crystal	symmetry	theory	remark	ΔH_f [eV atom⁻¹]
MgTi4Rh5	P4/mmm	r2SCAN+SOC	doubtful: it includes the strain energy of another functional's geometry	-0.8
double perovskite Ba2CdTeO6	-	r2SCAN+D3(BJ)-ATM	-	-2.2
LaIr2Al2	P4/nmm	r2SCAN+D3(BJ)	-	-1.0
Fr3K2AgP2	R-3m	r2SCAN	-	-0.3
TiTa	Cmmm	PBEsol	-	0.1
PtTe5	P2/m	r2SCAN+SOC	doubtful: it includes the strain energy of another functional's geometry	-0.2
chalcopyrite ZnGeSb2	-	MACE-MPA-0 (machine-learned potential)	-	0.0
In2AsSb	I-42d	r2SCAN	-	-0.3
TiW2Al9	Fmmm	r2SCAN	-	-0.3
SrNiGe3	I4mm	PBEsol	-	-0.5
HfZr3Co4Zn2	C2	WC	doubtful: it includes the strain energy of another functional's geometry	-0.4
NbCu2	P6/mmm	HSE06	doubtful: it includes the strain energy of another functional's geometry	0.0
Hf3Ti4C7	R-3m	PBEsol	-	-0.9
Cu2CdSiS2Te2	Fmm2	r2SCAN	-	-0.4
AgLiCdSiSe2S2	P1	r2SCAN	-	-0.8
ZnHfN2	P3m1	r2SCAN+rVV10	-	-1.2